Task: estimate the r2SCAN+rVV10 result for the band of the O-H stretch of hydrogen-bonded OH bonded to Si (the highest in wavenumber of 3 such; one mode per cell) at the reacting site after the step O-H* + SiMe3(OEt) → O-SiMe2(OEt)* + CH4 on amorphous SiO2 with 4.1 OH per nm² (1.5 nm² cell) (remark: one small patch, and a learned potential made the glass; the product may have lower forms).
Answer: d_avg of the bonds involved in the stretching mode 0.979 angstrom, interatomic force constant along the bond axis, from the Cartesian Hessian 41.3 eV/Å² and hydrogen-bonding distance r(H···O) 1.82 angstrom